Ba3EuTa2O9 (P-3m1) by DFT (r2SCAN) -> NN Ta–O separation 1.92 angstrom, NN Eu–O separation 2.34 angstrom, NN Ba–O separation 2.93 angstrom
BaCr2AsO10 (P-1) by DFT (r2SCAN) -> bulk-to-shear modulus ratio 1.99, speed of sound (longitudinal) 3.96 km s⁻¹, vt 2.17 km s⁻¹, Debye velocity 2.42 km s⁻¹, ΘD 293 K, theoretical minimum κL 0.77 W/mK
monoclinic NbPd2Au2 (C2/m) by DFT (r2SCAN) -> heat of formation -0.3 eV/atom
hexagonal Mg5Al (P-62m) by DFT (r2SCAN) (remark: metallic, and in good metals electrons carry most of the heat) -> bulk-to-shear modulus ratio 2.44, speed of sound (longitudinal) 5.97 km s⁻¹, vt 3.07 km s⁻¹, Debye velocity 3.44 km s⁻¹, ΘD 369 K, theoretical minimum κL 0.88 W/mK